## AgHoO2 (R-3m, #166), on the lattice of NaHoO2
LDA results
net magnetic moment: 1.00 μB/atom

## CrPt5 (Cmmm, #65)
PET-OMat-S (machine-learned potential) results
lowest optical phonon at the zone centre (negative if imaginary): 89.19 cm⁻¹